Relaxed structures from a DFT study of N on O's site near the interface of amorphous Al2O3 on amorphous InGa3Zn2O8

They can include metastable forms and reference structures, such as a clean host or a free molecule. Learned potentials proposed many of the starting structures, and made any amorphous part.

A periodic cell (Al52Ga30In10NO157Zn20, charge +4, net moment 1 μB), relaxed in r2SCAN:
270
Lattice="11 0 0 0 11 0 0 0 25.3497" pbc="T T T"
Ga 8.489 3.954 0.009
O 0.369 9.991 0.197
Ga 5.349 5.072 0.253
In 2.505 3.877 0.409
O 7.866 9.072 0.488
Zn 3.659 0.796 0.829
Ga 9.648 9.166 0.811
O 9.083 5.448 0.975
O 6.293 6.616 0.989
Zn 8.072 1.09 1.12
O 3.736 5.482 1.122
Ga 3.198 7.225 1.061
O 5.86 3.306 1.152
In 0.033 6.254 1.168
O 1.501 7.879 1.292
O 9.101 2.803 1.366
Zn 0.113 2.956 1.61
O 0.397 1.052 1.69
O 2.985 2.389 1.807
Zn 1.41 10.003 1.842
O 9.116 10.644 2.011
O 9.926 7.896 2.244
O 0.777 4.624 2.346
O 3.157 10.57 2.292
O 6.624 0.801 2.368
Zn 8.45 6.556 2.491
O 4.282 7.85 2.461
Ga 5.961 2.489 2.779
Ga 5.84 6.889 2.794
Zn 9.057 3.672 3.053
In 7.322 9.976 3.116
Ga 10.291 0.515 3.162
O 7.27 7.931 3.284
Ga 3.992 9.418 3.381
Ga 2.842 2.157 3.615
O 0.41 9.992 3.606
O 9.086 5.356 3.929
O 5.983 5.46 3.923
Ga 10.691 8.239 3.859
O 7.335 3.016 3.964
O 9.99 2.102 4.052
O 4.648 2.343 4.059
Ga 1.198 5.028 4.11
O 0.942 6.934 4.063
O 5.494 9.944 4.287
O 1.699 3.194 4.569
O 8.623 10.955 4.65
O 3.21 8.852 5.031
Zn 1.761 10.184 5.004
O 2.864 0.773 5.056
Ga 7.942 1.652 5.077
O 2.884 5.489 5.123
In 7.632 4.819 5.288
Zn 4.728 5.745 5.344
Zn 2.214 7.272 5.549
O 9.845 8.247 5.475
Ga 4.656 1.288 5.615
Zn 10.614 2.974 5.695
O 0.271 4.839 5.818
Ga 5.186 9.025 5.897
O 6.433 1.101 6.123
Zn 10.331 6.474 6.201
O 5.474 7.269 6.233
O 8.653 2.889 6.326
In 9.068 9.919 6.423
O 0.558 10.53 6.526
In 2.237 4.061 6.602
O 5.927 4.454 6.659
O 7.048 9.313 6.773
O 3.788 2.495 6.868
O 8.525 5.995 6.917
Zn 1.944 0.958 6.988
O 4.598 10.401 7.047
O 1.062 7.374 7.157
Zn 7.148 7.377 7.237
O 0.821 2.536 7.308
Ga 0.599 9.077 7.66
Ga 6.408 10.817 7.743
N 5.962 4.766 7.943
O 8.408 0.286 8.019
O 2.991 5.406 8.006
In 7.918 2.369 8.253
O 9.876 9.154 8.392
Ga 4.279 1.981 8.553
O 7.003 4.312 8.635
O 3.031 0.639 8.743
O 6.025 1.487 8.738
Zn 8.819 5.313 8.756
Zn 2.37 7.148 8.758
O 4.139 8.03 8.79
Ga 3.768 9.827 8.776
O 1.839 9.35 8.928
Ga 0.129 2.702 9.03
Ga 4.377 4.977 9.052
O 9.456 3.446 9.235
O 7.54 7.456 9.212
O 5.711 10.057 9.523
O 10.951 0.926 9.644
Ga 9.377 10.943 9.68
O 4.06 3.288 9.799
O 1.27 3.922 9.833
Ga 9.2 8.052 9.764
O 9.905 6.38 10.007
Zn 1.65 0.016 10.086
In 5.723 7.963 10.138
O 8.139 1.17 10.472
O 4.83 5.972 10.488
Zn 6.26 0.591 10.621
O 1.95 6.846 10.792
Ga 2.583 3.202 10.931
O 9.471 9.492 10.95
O 3.001 9.815 11.106
In 0.297 5.364 11.152
O 2.168 1.505 11.414
In 9.091 2.522 11.725
Ga 3.501 6.134 11.717
Ga 2.117 8.469 11.943
O 5.173 1.113 12.092
O 10.857 3.483 12.062
O 6.267 7.557 12.069
O 3.023 4.433 12.235
O 8.172 4.462 12.157
Zn 7.763 6.282 12.182
Zn 3.566 0.164 12.396
O 10.173 0.856 12.781
Ga 0.943 1.282 12.827
Ga 9.822 9.217 12.84
O 3.441 7.513 12.924
O 0.553 8.352 12.947
O 8.584 7.853 13.115
O 0.437 5.64 13.227
O 1.931 10.822 13.445
Ga 6.148 1.762 13.48
O 8 2.043 13.62
O 5.988 3.608 13.639
Ga 6.826 8.48 13.58
Zn 4.145 4.032 13.742
O 6.644 10.26 13.828
Al 0.136 3.995 13.856
Al 7.816 3.995 13.853
O 1.302 2.62 13.967
Al 0.651 7.04 14.227
O 9.734 9.999 14.504
Ga 9.416 0.882 14.646
O 9.503 3.903 14.585
O 7.51 5.599 14.696
Al 3.759 7.466 14.777
O 4.245 5.678 14.908
O 5.824 7.628 14.992
O 2.099 6.745 15.138
O 3.423 9.254 15.059
Al 2.045 10.39 15.143
O 5.522 1.376 15.21
O 10.378 7.243 15.382
Al 6.5 10.899 15.445
O 3.297 3.393 15.48
Al 5.901 5.785 15.573
O 0.839 4.243 15.709
Al 8.794 6.473 15.702
Al 1.503 2.44 15.77
Al 2.524 5.091 15.78
O 10.571 1.844 15.889
O 8.111 0.345 16.003
O 2.347 0.888 16.004
Al 10.006 8.95 15.989
O 8.311 8.203 16.065
O 0.741 9.585 16.057
Al 4.796 2.712 16.208
Al 9.853 3.509 16.376
O 5.864 4.129 16.453
O 5.777 9.759 16.536
Al 6.663 8.194 16.716
Al 4.116 9.292 16.701
O 9.064 5.142 16.877
O 4.114 7.565 16.925
O 8.162 2.829 16.959
O 6.782 6.358 17.12
Al 7.403 4.391 17.328
O 2.638 5.259 17.526
Al 8.09 1.195 17.554
O 2.995 10.127 17.648
O 4.369 1.924 17.688
O 1.638 2.529 17.724
Al 1.229 9.558 17.789
Al 2.765 0.96 17.9
Al 2.98 6.909 18.113
O 10.418 3.425 18.196
O 1.511 7.879 18.232
O 10.31 9.078 18.152
O 6.635 0.583 18.357
Al 1.395 4.26 18.405
O 7.003 8.513 18.438
O 1.046 0.174 18.577
O 9.477 0.783 18.567
Al 0.049 1.763 18.564
O 0.309 5.621 18.79
Al 7.404 6.811 18.885
Al 9.604 4.971 18.998
Al 10.893 7.373 18.997
O 7.642 4.699 19.051
O 9.146 6.779 19.053
Al 5.199 1.505 19.214
Al 6.528 10.023 19.362
Al 9.583 10.196 19.412
O 3.487 0.856 19.7
O 3.65 6.734 19.714
O 4.933 9.27 19.751
O 2.236 4.104 20.03
O 6.125 6.387 20.033
O 6.012 2.864 20.133
O 0.677 1.869 20.255
O 8.067 9.964 20.295
Al 6.297 4.649 20.435
Al 1.218 0.11 20.479
O 5.789 0.4 20.641
O 2.314 9.658 20.637
O 0.276 7.481 20.724
Al 5.074 7.732 20.665
Al 3.988 10.424 20.741
O 9.862 4.636 20.761
Al 3.147 5.45 20.786
O 10.631 10.33 20.786
Al 1.602 2.941 21.247
Al 6.59 1.752 21.469
O 4.591 4.676 21.502
Al 0.242 5.743 21.499
Al 1.887 8.079 21.544
O 1.984 6.215 21.825
O 6.415 8.291 21.802
O 8.305 2.115 21.914
O 7.35 4.776 21.908
Al 8.899 3.855 22.018
O 3.795 7.989 21.962
Al 7.731 9.386 21.956
O 1.251 0.373 22.296
O 2.957 2.374 22.304
O 0.758 3.994 22.311
Al 10.824 10.156 22.576
O 4.126 10.758 22.608
Al 4.322 3.403 22.702
O 9.298 8.996 22.721
O 5.737 2.376 22.878
O 10.36 5.999 23.011
O 1.015 8.819 23.034
O 7.205 10.872 22.958
Al 2.726 0.753 23.101
Al 6.818 5.716 23.295
Al 8.508 1.119 23.424
Al 9.54 7.421 23.528
Al 4.377 7.827 23.581
O 9.427 3.742 23.747
Al 5.545 10.628 23.748
O 10.107 0.461 23.826
Al 0.14 4.309 23.897
O 5.266 6.318 23.906
O 7.856 6.983 23.944
O 5.542 8.95 24.391
O 4.259 3.652 24.481
O 6.841 4.393 24.545
O 3 7.972 24.698
O 2.266 0.655 24.777
O 7.66 1.875 24.77
Al 5.912 2.497 24.761
Al 1.196 8.464 24.776
O 5.178 0.841 24.989
O 0.636 2.776 24.996
O 1.141 5.299 24.995
O 10.455 7.774 24.999
Al 0.505 0.884 25.133
Al 6.832 7.895 25.128

A periodic cell (Al52Ga30In10NO157Zn20, charge -1), relaxed in r2SCAN:
270
Lattice="11 0 0 0 11 0 0 0 25.3497" pbc="T T T"
Ga 8.336 3.924 0.231
O 7.84 9.365 0.191
O 0.255 9.883 0.257
In 2.48 3.887 0.431
Zn 7.537 0.314 0.72
Zn 3.582 0.637 0.667
O 5.566 7.18 0.672
Ga 9.551 9.074 0.912
Ga 5.514 5.234 0.963
Ga 3.422 7.334 1.001
O 3.656 5.456 1.133
O 8.917 5.482 1.136
O 5.762 3.183 1.189
O 1.491 7.719 1.189
In 10.957 6.187 1.269
O 2.951 2.246 1.631
O 8.924 2.83 1.598
O 0.318 0.948 1.728
Zn 10.866 2.823 1.658
O 3.26 10.052 1.697
Zn 1.393 9.711 1.898
O 8.932 10.524 2.119
O 6.25 0.328 2.195
O 0.748 4.413 2.256
O 9.803 7.793 2.306
Ga 6.034 2.089 2.6
O 5.982 5.518 2.79
Zn 8.224 6.335 2.761
O 3.907 7.787 2.783
Ga 10.22 0.383 3.137
O 7.226 7.956 3.156
Ga 2.816 1.962 3.417
Zn 8.77 3.566 3.366
Ga 5.579 7.272 3.432
Ga 3.809 9.79 3.428
In 7.25 9.983 3.499
O 0.319 9.826 3.596
O 4.618 2.5 3.806
O 0.839 6.68 3.798
Zn 4.727 4.565 3.887
Ga 10.636 8.063 3.943
O 7.22 2.451 3.963
Ga 1.214 4.718 4.009
O 2.843 0.285 4.093
O 9.886 1.883 4.163
O 8.683 5.207 4.324
Zn 2.697 7.077 4.281
O 5.367 9.637 4.39
O 1.748 2.896 4.516
O 3.025 5.18 4.515
O 8.669 10.648 4.927
O 2.864 8.848 5.021
Zn 1.558 10.329 5.109
Ga 8.317 1.501 5.195
O 5.067 7.115 5.228
Ga 5.495 2.417 5.489
O 5.822 4.23 5.555
O 9.97 7.997 5.64
O 0.536 4.745 5.757
O 6.596 1.034 5.998
Ga 4.502 8.747 5.987
In 7.718 5.079 6.194
In 2.399 3.785 6.402
Zn 10.788 6.398 6.53
O 8.557 2.8 6.565
Zn 10.336 3.523 6.606
Zn 4.84 5.743 6.582
O 4.034 2.376 6.667
In 9.14 9.622 6.727
O 0.578 10.322 6.726
O 4.46 10.373 6.978
O 7.118 9.193 7.236
Ga 6.231 10.786 7.311
O 9.467 5.255 7.412
O 0.894 2.544 7.535
O 1.301 7.116 7.482
O 3.395 5.074 7.635
Zn 1.5 0.683 7.712
N 6.446 5.892 7.717
O 4.183 7.996 7.821
Ga 0.868 8.797 7.834
O 8.962 0.281 8.13
Ga 4.425 1.96 8.396
O 10.113 8.844 8.499
O 6.1 1.149 8.644
In 8.024 2.167 8.573
Zn 2.847 6.628 8.667
In 6.223 7.773 8.733
Ga 3.858 9.725 8.682
O 3.111 0.797 8.865
O 2.045 9.527 8.987
Ga 5.736 4.812 9.129
Zn 8.889 5.058 9.254
Ga 0.473 2.712 9.362
O 7.296 3.897 9.531
O 9.728 3.149 9.556
O 4.57 3.33 9.616
O 5.484 9.672 9.616
O 0.304 0.869 9.836
Ga 9.642 10.941 9.841
O 1.689 3.984 9.891
O 4.897 6.253 10.009
Ga 9.531 7.929 9.974
O 7.8 7.419 10.071
O 10.108 6.229 10.331
Zn 1.984 0.05 10.38
Zn 6.28 0.201 10.539
O 8.2 0.965 10.597
O 2.14 6.955 10.633
Ga 3.187 3.379 10.826
O 9.88 9.484 11.036
In 0.797 5.433 11.183
O 3.06 9.827 11.371
O 2.517 1.801 11.551
In 9.119 2.61 11.652
Zn 7.876 6.32 11.742
Ga 4.481 6.381 11.789
Ga 2.243 8.313 11.909
O 5.35 1.042 12.044
O 0.011 3.52 11.992
O 3.583 4.688 12.073
O 8.312 4.51 12.217
Zn 3.697 0.219 12.55
O 6.124 6.889 12.461
O 10.307 1.105 12.84
Ga 1.09 1.602 12.786
Ga 9.901 9.119 12.883
O 3.529 7.477 12.995
O 8.558 7.842 13.005
O 0.683 8.346 13.028
O 0.625 5.657 13.298
Ga 6.213 1.879 13.394
O 1.977 0.109 13.506
O 8.051 2.131 13.633
Ga 6.79 8.245 13.556
O 6.023 3.692 13.664
Al 0.074 4.06 13.705
Zn 4.143 4.144 13.791
O 6.607 10.042 13.775
Al 7.856 4.101 13.864
O 1.311 2.866 14.083
Al 0.736 7.068 14.295
O 9.752 10.037 14.469
Ga 9.48 0.954 14.594
O 9.577 4.03 14.631
O 7.534 5.613 14.821
Al 3.781 7.513 14.83
O 4.244 5.717 15.035
O 5.541 1.371 15.104
O 5.807 7.628 15.106
O 3.409 9.322 15.087
Al 2.043 10.495 15.132
O 2.131 6.799 15.277
Al 6.512 10.856 15.306
O 10.38 7.293 15.366
O 3.336 3.438 15.51
Al 5.914 5.805 15.638
Al 8.816 6.507 15.749
Al 1.497 2.521 15.85
O 8.098 0.388 15.912
O 10.586 1.907 15.915
Al 2.596 5.138 15.894
O 2.347 0.97 16.041
Al 10.001 9.009 15.985
O 0.739 9.666 16.043
O 0.905 4.293 16.125
O 8.31 8.227 16.099
Al 4.84 2.702 16.167
Al 9.893 3.578 16.411
O 5.873 4.13 16.481
O 5.791 9.823 16.513
Al 6.639 8.23 16.746
Al 4.124 9.386 16.729
O 9.058 5.192 16.948
O 8.172 2.88 16.956
O 4.12 7.674 17.013
O 6.746 6.385 17.19
Al 7.39 4.426 17.37
Al 8.057 1.219 17.481
O 2.731 5.325 17.635
O 4.408 1.952 17.662
O 2.977 10.216 17.653
O 1.646 2.54 17.808
Al 1.233 9.636 17.773
Al 2.78 1.039 17.924
O 10.272 9.124 18.08
O 10.402 3.469 18.223
Al 1.268 4.358 18.235
Al 2.967 7 18.161
O 1.497 7.971 18.233
O 6.63 0.621 18.331
O 9.457 0.821 18.484
Al 0.023 1.81 18.549
O 6.94 8.553 18.47
O 0.984 0.209 18.591
O 0.208 5.752 18.558
Al 7.339 6.847 18.943
Al 10.848 7.444 18.949
Al 9.563 5.071 18.957
O 7.602 4.789 19.09
O 9.086 6.883 19.092
Al 5.234 1.56 19.214
Al 9.549 10.25 19.337
Al 6.468 10.069 19.399
O 4.811 9.357 19.647
O 3.498 0.944 19.67
O 3.548 6.823 19.796
O 1.938 4.265 20.037
O 6.063 2.912 20.124
O 6.043 6.446 20.089
O 8.059 10.093 20.227
O 0.548 1.89 20.266
Al 1.069 0.147 20.482
Al 6.226 4.702 20.52
O 5.811 0.465 20.622
Al 4.992 7.837 20.648
O 2.189 9.743 20.578
O 9.874 4.707 20.674
O 0.284 7.495 20.668
Al 3.864 10.471 20.675
Al 3.014 5.488 20.797
O 10.531 10.306 20.767
Al 1.379 3.055 21.224
O 4.441 4.585 21.358
Al 6.657 1.82 21.486
Al 0.135 5.827 21.539
Al 1.819 8.15 21.533
O 6.348 8.595 21.59
O 1.895 6.248 21.927
O 3.675 8.23 21.889
Al 7.701 9.579 21.891
O 8.334 2.346 21.973
O 7.263 4.878 22.024
Al 8.953 4.221 22.145
O 2.751 2.452 22.234
O 1.091 0.385 22.275
O 0.49 3.99 22.395
O 3.997 10.946 22.473
Al 10.709 10.165 22.592
Al 4.195 3.394 22.654
O 9.181 9.05 22.716
O 7.184 0.102 22.844
O 5.692 2.463 22.836
O 9.852 6.036 22.756
Al 2.558 0.83 23.039
O 0.896 8.815 23.032
Al 6.633 5.761 23.436
O 5.061 6.382 23.364
Al 8.517 1.362 23.468
Al 9.307 7.466 23.55
Al 4.268 7.898 23.488
Al 5.452 10.803 23.519
O 10.016 0.47 23.863
O 9.301 3.773 23.941
O 7.633 7.107 24.027
Al 0.069 3.971 24.073
O 5.439 9.139 24.126
O 4.075 3.481 24.412
O 2.938 7.997 24.632
O 2.14 0.538 24.687
Al 5.736 2.596 24.764
O 6.667 4.582 24.818
Al 1.111 8.373 24.782
O 5.155 0.859 24.895
O 7.559 1.903 24.862
O 0.942 5.174 24.995
O 10.323 7.691 24.984
O 0.537 2.583 25.06
Al 6.629 8.192 25.053
Al 0.43 0.737 25.215

A periodic cell (Al52Ga30In10NO157Zn20, charge -1), relaxed in r2SCAN:
270
Lattice="11 0 0 0 11 0 0 0 25.3497" pbc="T T T"
Ga 8.343 3.923 0.225
O 7.851 9.376 0.208
O 0.265 9.901 0.272
In 2.491 3.899 0.432
Zn 7.542 0.33 0.721
Zn 3.59 0.648 0.671
O 5.577 7.191 0.683
Ga 9.564 9.094 0.924
Ga 5.521 5.248 0.967
Ga 3.425 7.344 1.008
O 3.662 5.468 1.135
O 8.918 5.485 1.142
O 5.762 3.193 1.194
In 10.958 6.196 1.244
O 1.494 7.725 1.188
O 2.959 2.262 1.644
O 8.944 2.843 1.607
Zn 10.882 2.848 1.68
O 3.267 10.065 1.704
O 0.314 0.972 1.762
Zn 1.407 9.705 1.905
O 8.943 10.558 2.125
O 6.228 0.325 2.176
O 0.76 4.444 2.264
O 9.827 7.803 2.316
Ga 5.999 2.08 2.597
O 5.983 5.528 2.796
Zn 8.251 6.39 2.761
O 3.908 7.796 2.789
O 7.223 7.981 3.143
Ga 10.234 0.377 3.178
Zn 8.663 3.672 3.296
Ga 2.798 1.974 3.427
Ga 5.584 7.285 3.432
Ga 3.814 9.797 3.436
In 7.246 10.003 3.486
O 0.337 9.83 3.593
O 4.609 2.505 3.828
O 0.895 6.705 3.835
O 7.257 2.429 3.896
Zn 4.755 4.572 3.91
Ga 1.217 4.776 4.014
Ga 10.669 8.064 3.957
O 2.849 0.299 4.097
O 9.962 1.889 4.271
O 8.682 5.247 4.312
Zn 2.759 7.079 4.346
O 5.378 9.649 4.389
O 1.698 2.888 4.527
O 3.032 5.153 4.543
O 8.678 10.689 4.885
O 2.885 8.875 5.037
Zn 1.572 10.339 5.114
Ga 8.263 1.523 5.195
O 5.027 7.126 5.218
Ga 5.453 2.424 5.527
O 5.873 4.216 5.553
O 10.002 8.007 5.641
O 0.459 4.677 5.739
Zn 10.624 2.92 5.897
O 6.59 1.065 6.008
Ga 4.529 8.783 6.005
In 7.797 5.063 6.239
In 2.391 3.824 6.426
O 8.68 2.85 6.506
Zn 4.866 5.734 6.573
Zn 10.788 6.331 6.561
O 4.015 2.404 6.699
In 9.148 9.623 6.688
O 0.537 10.323 6.683
O 4.493 10.415 6.977
O 7.123 9.198 7.182
O 0.95 2.427 7.412
Ga 6.267 10.804 7.359
O 9.334 5.609 7.507
O 1.314 7.117 7.455
O 3.392 5.114 7.623
Zn 1.581 0.578 7.75
N 6.422 5.889 7.717
O 4.194 8.043 7.839
Ga 0.849 8.791 7.782
O 8.931 0.297 8.068
Ga 4.465 1.991 8.42
In 8.092 2.226 8.51
O 10.12 8.924 8.521
O 6.154 1.216 8.633
Zn 2.866 6.666 8.665
In 6.247 7.78 8.711
Ga 3.884 9.78 8.693
O 3.199 0.799 8.924
O 2.033 9.63 8.865
Ga 5.751 4.834 9.145
Ga 0.462 2.72 9.2
Zn 8.899 5.081 9.263
O 9.755 3.189 9.527
O 7.313 3.905 9.528
O 4.573 3.368 9.626
O 5.552 9.733 9.56
O 0.312 0.881 9.748
O 1.672 3.966 9.824
Ga 9.664 10.919 9.764
O 4.892 6.276 10.017
Ga 9.53 7.948 9.961
O 7.786 7.497 10.097
Zn 1.967 0.086 10.383
O 10.068 6.258 10.413
Zn 6.347 0.246 10.519
O 8.257 0.976 10.555
O 2.09 6.979 10.59
Ga 3.161 3.395 10.802
O 9.903 9.504 11.029
In 0.789 5.422 11.154
O 3.052 9.819 11.306
O 2.524 1.812 11.545
In 9.153 2.613 11.623
Zn 7.929 6.333 11.735
Ga 4.517 6.378 11.8
Ga 2.241 8.308 11.886
O 5.375 1.036 12.027
O 0.034 3.531 11.988
O 3.562 4.7 12.059
O 8.33 4.505 12.205
Zn 3.716 0.208 12.5
O 6.158 6.869 12.475
O 10.329 1.12 12.839
Ga 1.11 1.617 12.787
Ga 9.917 9.136 12.868
O 3.545 7.492 12.97
O 8.582 7.849 13.013
O 0.702 8.365 13.028
O 0.639 5.67 13.284
Ga 6.224 1.883 13.381
O 2.008 0.113 13.484
O 8.064 2.135 13.623
O 6.028 3.697 13.648
Ga 6.814 8.246 13.55
Al 0.086 4.075 13.696
Zn 4.143 4.144 13.773
Al 7.869 4.102 13.85
O 6.62 10.043 13.77
O 1.323 2.881 14.085
Al 0.748 7.077 14.284
O 9.763 10.05 14.459
Ga 9.491 0.967 14.585
O 9.591 4.039 14.627
O 7.548 5.613 14.816
Al 3.793 7.52 14.809
O 4.257 5.723 15.016
O 5.554 1.377 15.094
O 5.818 7.635 15.098
O 3.421 9.325 15.077
Al 2.057 10.502 15.114
O 2.146 6.807 15.263
Al 6.525 10.863 15.297
O 10.396 7.301 15.361
O 3.349 3.447 15.504
Al 5.926 5.811 15.625
Al 8.831 6.512 15.737
Al 1.508 2.53 15.848
O 8.11 0.397 15.907
O 10.597 1.916 15.915
Al 2.612 5.149 15.887
O 2.356 0.976 16.031
Al 10.012 9.018 15.969
O 0.751 9.677 16.032
O 0.92 4.303 16.132
O 8.322 8.232 16.091
Al 4.853 2.709 16.157
Al 9.903 3.587 16.407
O 5.884 4.138 16.471
O 5.802 9.832 16.506
Al 6.648 8.236 16.737
Al 4.135 9.392 16.718
O 9.071 5.203 16.945
O 8.183 2.891 16.955
O 4.137 7.683 17.013
O 6.756 6.392 17.184
Al 7.4 4.439 17.363
Al 8.07 1.229 17.475
O 2.746 5.337 17.63
O 2.991 10.224 17.646
O 4.422 1.96 17.653
O 1.66 2.546 17.804
Al 1.244 9.646 17.762
Al 2.794 1.046 17.916
O 10.285 9.134 18.079
O 10.415 3.479 18.22
Al 1.28 4.369 18.224
Al 2.982 7.012 18.158
O 1.51 7.982 18.228
O 6.643 0.633 18.329
O 9.467 0.829 18.484
Al 0.035 1.818 18.543
O 6.949 8.563 18.462
O 0.997 0.215 18.589
O 0.221 5.763 18.558
Al 7.35 6.857 18.935
Al 10.86 7.457 18.943
Al 9.574 5.083 18.95
O 7.611 4.802 19.085
O 9.097 6.894 19.088
Al 5.246 1.573 19.208
Al 9.559 10.258 19.336
Al 6.48 10.082 19.388
O 3.513 0.955 19.664
O 4.828 9.37 19.657
O 3.557 6.836 19.796
O 1.949 4.274 20.032
O 6.07 2.928 20.122
O 6.056 6.461 20.087
O 8.066 10.095 20.226
O 0.559 1.898 20.262
Al 1.078 0.156 20.48
Al 6.238 4.718 20.517
O 5.823 0.481 20.623
O 2.204 9.757 20.584
O 9.881 4.723 20.671
O 0.294 7.511 20.665
Al 5.003 7.848 20.653
Al 3.878 10.489 20.676
Al 3.021 5.499 20.793
O 10.539 10.317 20.768
Al 1.388 3.066 21.219
O 4.45 4.601 21.36
Al 6.664 1.839 21.484
Al 0.14 5.844 21.532
Al 1.83 8.162 21.532
O 6.354 8.597 21.611
O 1.899 6.257 21.924
O 3.684 8.235 21.895
Al 7.706 9.588 21.892
O 8.342 2.358 21.976
O 7.273 4.891 22.026
Al 8.964 4.235 22.143
O 2.759 2.463 22.234
O 1.097 0.397 22.276
O 0.492 3.991 22.392
O 4.005 10.958 22.477
Al 10.717 10.18 22.593
Al 4.201 3.408 22.652
O 9.188 9.065 22.719
O 5.7 2.479 22.837
O 9.862 6.051 22.755
O 7.192 0.111 22.853
Al 2.563 0.843 23.043
O 0.904 8.828 23.035
Al 6.643 5.773 23.439
O 5.069 6.391 23.381
Al 8.523 1.369 23.468
Al 9.315 7.481 23.55
Al 4.279 7.91 23.494
Al 5.46 10.814 23.523
O 10.023 0.483 23.872
O 9.311 3.788 23.942
O 7.644 7.117 24.036
Al 0.08 3.974 24.071
O 5.447 9.153 24.139
O 4.079 3.493 24.412
O 2.947 8.014 24.639
O 2.143 0.558 24.694
Al 5.74 2.613 24.764
O 6.672 4.588 24.822
Al 1.122 8.39 24.784
O 5.161 0.876 24.895
O 7.57 1.922 24.867
O 0.953 5.181 24.987
O 10.329 7.709 24.986
O 0.54 2.596 25.078
Al 6.639 8.204 25.061
Al 0.434 0.753 25.234
